First-principles data

We ran RPBE on Co diffusing along the Σ11 (113)[1-10] STGB of fcc Ir (remark: the same calculation in r2SCAN missed its lab check) and found that its solute segregation energy from the preferred site in bulk iridium (negative for binding) is -0.10 eV.